Computed values

subsurface S_i at the Si-terminated MnP-type RhSi(011) surface, cell convention b < a < c, S, 1.3 nm⁻², most stable site located 2.15–4.3 Å under the surface; r2SCAN+rVV10 on rescaled rev-vdW-DF2 geometries (remark: the same calculation in rev-vdW-DF2 missed its lab check on pure metals; a whole plane shifted sideways, so it may depend on the slab's size); absorption energy (S taken from gaseous H2S minus H2, negative if exothermic): 2.99 eV; energy relative to S on the surface: 4.03 eV
hafnium zirconium oxide HfZrO4 in Pc, H–W defect pair (H_i–W_Hf), polar orthorhombic phase, Hf and Zr in alternate (001) planes, charge -1, spin 1, about C1 symmetry, nucleus: Zr with 7 O at 2.04 to 2.26 Å, 3.41 Å from the atom with the most spin; r2SCAN on HSE06 geometries (remark: hardly checked against measurements for such a metal; the isotropic part lacks core polarization; in a test radical the isotropic part was over 25% off the all-electron value); axial ⁹¹Zr hyperfine coupling b (A∥ = a + 2b): -0.39 MHz
bare RuO2(110), ordered monolayer of the alcohol C4H10O (R-OH → RO* + H*, R = butyl, H* on a surface anion), 2.55 molecules per nm², 1 per cell; rev-vdW-DF2 (remark: r2SCAN+rVV10's magnetism here may be an artefact; without spin, though the layer may be magnetic); number of gauche bonds in the tails: 1 per cell; mean number of bonds to the surface: 1 per molecule; bond length from the molecule's O to the surface's Ru: 1.98 Å
TS of the protolysis TaI5(g) + PH3(g) → Ta(PH2)I4(g) + HI(g), singlet reaction channel; ωB97X-D3(BJ); Ta-I distance (breaking bond): 3.53 Å; Ta-I Mayer bond order (breaking bond): 0.29; H-P distance (breaking bond): 2.28 Å; H-P Mayer bond order (breaking bond): 0.07; Ta-P distance (forming bond): 2.47 Å; Ta-P Mayer bond order (forming bond): 1.18